DFT results

With r2SCAN, we obtain for K16O7(O2) in Immm an E_form of -1.15 eV/atom.
With r2SCAN+rVV10, we obtain for Ag₃ScF₁₂ in No. 148 an E_form of -1.90 eV/atom.
With HSE06, we obtain for tetragonal palladium(II) oxide an E_form of -0.55 eV/atom. Experiment gives PdO (P42/mmc) a formation enthalpy of -0.5985 eV/atom (tetragonal, 298 K).
With r2SCAN, we obtain for Ca₃La₂Zn₄Te₃ in No. 164 an E_form of -1.11 eV/atom.
Calculations on cubic double perovskite Ba₂ScTaO₆ with HSE06 yield an E_form of -3.32 eV/atom.
With r2SCAN, we obtain for Ca3Ag7Ga2 in R-3m an E_form of -0.25 eV/atom.
Calculations on ThHgAsP in No. 160 with HSE06 yield an E_form of -0.68 eV/atom.
Calculations on Li₄CaP₂ in No. 166 with HSE06 yield an E_form of -0.93 eV/atom.
Calculations on Rb₂Au₄Pb in No. 216 with PBE yield an E_form of -0.21 eV/atom.
With r2SCAN, we obtain for NaZn₂InTe₄ in No. 31 an E_form of -0.62 eV/atom.
With r2SCAN+rVV10, we obtain for GeSiCl in P-3m1 an E_form of -0.56 eV/atom.
Calculations on ZrSb2 in P4/nmm with PBEsol yield an E_form of -0.56 eV/atom.